Simulation summary

Within DFT (r2SCAN), hydrogen in an interstitial position in zinc telluride (ZnTe) (F-43m, no. 216) (net spin 1 μB at charge 0 and 0 μB at charge -1) (remark: one charge is never the lowest (negative U); one vibration describes it poorly; the carrier changes its orbital on the way; from an extrapolated curve; such barriers missed their lab check, and real ones can be far lower) is found to have a Marcus capture barrier (electron capture at charge 0) of 0.00 eV, a classical capture barrier from the configuration-coordinate curves (hole capture at charge -1) of 0.25 eV and a Marcus capture barrier (hole capture at charge -1) of 0.15 eV.